Compound; Case; Functional; Remark; EA (adiabatic) [eV]; Anion vertical electron detachment energy (VEDE) [eV]
gaseous ZrCpBr2; name: dibromo(cyclopentadienyl)zirconium; PBE0-D3(BJ)//ωB97X-D3(BJ); "not checked against measurements; a ground state's spin is unsure"; 1.14; 1.33